Task: estimate the RPBE//rev-vdW-DF2 result for the step with initial state cyclo[C(C(C)(CH3))CHCHC(C)CHCH]* and final state cyclo[C(C(C)(CH3))CHCC(C)CHCH]* + H* on Ru (10-11).
Answer: activation energy from the adsorbed reactant 0.80 eV